Computed values

Calculations on BaSc$_2$Se$_4$O$_{12}$ (P$\bar{1}$) with DFT (r2SCAN) yield a reciprocal of the direction-averaged inverse hole effective mass of 1.770 m₀. Calculations on CsNaMnH6 (F-43m) with rSCAN (remark: doubtful) yield a reciprocal of the direction-averaged inverse hole effective mass of 1.929 m₀.